formula, space group, case, theory, result
Mg7Pt2Au2, Imm2, -, r²SCAN, bulk modulus K 77 GPa
BaAu2As2, C2/m, -, r²SCAN, imaginary part of the dielectric constant due to interband transitions at 3 eV 14; imaginary part of the dielectric constant due to interband transitions at 5 eV 6.6
Rh3Ga2Al, P4/mmm, -, r²SCAN, unscreened plasma frequency 4.75 eV; √⟨v_F²⟩ 6.50 ×10⁵ m/s; ρλ 16.5 ×10⁻¹⁶ Ω m²; lowest Drude plasma frequency 4.61 eV; ħω_p (max) 4.82 eV; figure of merit ρλ along the optimal transport axis 16.2 ×10⁻¹⁶ Ω m²
Ba2Br3Cl, Pn-3m, -, r²SCAN+rVV10, first-neighbor distance r(Ba–Br) 3.28 Å; first-neighbor distance r(Ba–Cl) 3.28 Å
Cs2BaPbF6, Fm-3m, -, r²SCAN, density of states effective mass for electrons 2.8 m₀; conduction-band effective DOS at 300 K 1.2e+20 cm⁻³; energy separation to the next conduction band 0.52 eV; effective mass (holes) 1.2 m₀; hole DOS effective mass 2.7 m₀; valence band effective density of states N_v at 300 K 1.1e+20 cm⁻³
NaLi3Zn4F12, Im-3, -, r²SCAN, density of states effective mass for electrons 0.54 m₀; conduction-band effective DOS at 300 K 1e+19 cm⁻³; energy separation to the next conduction band 4.44 eV; effective mass (holes) 2.2 m₀; hole DOS effective mass 6.6 m₀; valence band effective density of states N_v at 300 K 4.2e+20 cm⁻³
Y5PtCu2, I4/mcm, -, r²SCAN, total DOS at the Fermi energy calculated with SOC 0.96 per eV per atom; cohesive energy with SOC 4.62 eV per atom
BaPd2SnSb, P4/nmm, -, r²SCAN, imaginary part of the dielectric constant due to interband transitions at 0.5 eV 55; imaginary part of the dielectric constant due to interband transitions at 0.75 eV 33; imaginary part of the dielectric constant due to interband transitions at 1 eV 24; imaginary part of the dielectric constant due to interband transitions at 1.25 eV 18; imaginary part of the dielectric constant due to interband transitions at 1.5 eV 16; imaginary part of the dielectric constant due to interband transitions at 2 eV 8.2
Ac3Ta2O2N5, I4/mmm, -, r²SCAN, computed minimum direct band gap 0.96 eV; bandgap calculated with spin–orbit coupling (SOC) 0.78 eV
Mg2TiZn3, P4/mmm, -, r²SCAN, Ti 3d partial density of states at the Fermi level per eV per Ti atom 1.34; Zn 3d partial density of states at the Fermi level per eV per Zn atom 0.009
PtGeSe, P213, -, r²SCAN, effective mass of electrons 0.50 m₀
Nb2N, Pnnm, -, r²SCAN, ρλ figure of merit along the worst transport axis 12.0 ×10⁻¹⁶ Ω m²
BaAu4Al4, I4/m, -, r²SCAN, ρλ figure of merit along the worst transport axis 44.4 ×10⁻¹⁶ Ω m²
monoclinic KErW2O8, -, -, r²SCAN, K/μ 2.40; longitudinal acoustic velocity 4.71 km s⁻¹; transverse speed of sound 2.44 km s⁻¹; average sound velocity 2.73 km s⁻¹; Θ_D 346 K; theoretical minimum κ_L 0.97 W/(m·K)
Mg3Cu2Zn, P4/mmm, -, r²SCAN, absolute value of the nuclear quadrupole coupling constant of zinc 1.19 MHz; highest ν_NQR(Zn) 0.356 MHz
Cr5O12, Pbcn, -, r²SCAN+U shifted to the HSE06 gap, direct optical absorption onset E_onset at 1 μm⁻¹ 3.16 eV; computed excess of the optical onset over the energy gap 0.05 eV; direct optical absorption onset E_onset at 10 μm⁻¹ 3.32 eV; direct absorption coefficient at 589 nm 0.00 per μm; theoretical maximum power conversion efficiency of a 0.5 μm thick solar cell from direct absorption 3.1 %
Zr4Mn3Ir, P2/m, 193Ir Mössbauer effect, r²SCAN, isomer shift (IS) at the Ir site relative to Ir metal 1.77 mm/s
Na3AcBi2Se6, C2/m, -, r²SCAN+rVV10 shifted to the HSE06 gap, static refractive index n(0) 2.83; ε_∞ 7.98; n at 589 nm 3.19; static electronic birefringence 0.159; Δn at 589 nm 0.240; ν_d 5.8
SrZn2Ga5, Immm, -, r²SCAN, cell volume per atom 19.4 Å³/atom
Ti2MnGa, P4/mmm, -, r²SCAN, elastic stiffness C11 279 GPa; elastic stiffness C12 94.7 GPa; elastic stiffness C13 123 GPa; elastic stiffness C33 216 GPa; elastic stiffness C44 92.0 GPa; elastic stiffness C66 101 GPa
Au5In2Ge, P1, -, r²SCAN, first-neighbor distance r(Au–Ge) 2.65 Å; first-neighbor distance r(Au–In) 2.77 Å; d_NN(Au–Au) 2.81 Å
GaCrNbO6, P42nm, -, r²SCAN+U, density of states effective mass for electrons 4.7 m₀; conduction-band effective DOS at 300 K 2.6e+20 cm⁻³; splitting between the lowest CB and the next like-spin CB 0.00 eV; energy separation to the opposite-spin conduction band minimum 1.66 eV; effective mass (holes) 2.8 m₀; hole DOS effective mass 2.3 m₀
K2TaCl6, Fm-3m, -, r²SCAN+rVV10, number of electrons in occupied 3p states per K atom 6.0; centre of gravity of the occupied K 3p states with respect to the top of the valence band -14.68 eV; number of electrons in occupied 5d states per Ta atom 3.4; number of electrons in occupied 3p states per Cl atom 5.5; centre of gravity of the occupied Cl 3p states with respect to the top of the valence band -4.65 eV
Cs6HI2Cl3, C2/m, -, r²SCAN+rVV10, computed minimum vertical band gap in the presence of SOC 3.51 eV